* Si diffusion along the coherent interface of W(001) with TiN(001), coincidence-site match of 1:1 surface cells, θ = 0°, TiN strain 5.9%, 5.9%: r²SCAN (remark: this method missed its lab check; an idealized interface) ΔE for moving the solute from its most stable bulk W site to the segregation site (negative = downhill) -0.25 eV
* rutile GeO<sub>2</sub> (No. 136), Ge-site Au (Au<sub>Ge</sub>), spin magnetic moments of 1 and 2 μB in charge states 0 and -1, respectively: r²SCAN (remark: such values missed their lab check) emission linewidth at 0 K for hole capture by the -1 charge state 0.55 eV